At the r2SCAN+rVV10 level, tetragonal Mo2B(001) covered by hexagonal WC(10-10), lattice match 2 shows an ideal work of separation (W_sep) of 6.51 J/m², a shortest nearest-neighbor distance across the interface of 2.10 Å and a contact potential difference Φ(WC) − Φ(Mo2B) of 0.707 eV.
According to r2SCAN+rVV10, hexagonal GaS(0001) covered by cubic BaS(100) has an ideal work of separation (W_sep) of 0.299 J/m², a shortest nearest-neighbor distance across the interface of 3.59 Å and an interface dipole of -0.164 eV.